compound  system  functional  d_min(O–Zr) [Å]  maximum O–Zr bond length [Å]
clean monoclinic ZrO2(-111) surface  surface O atom (bonded to 3 Zr; 0.9 Å below the surface's top heavy atom; one of 6 alike)  r2SCAN+rVV10  2.06  2.17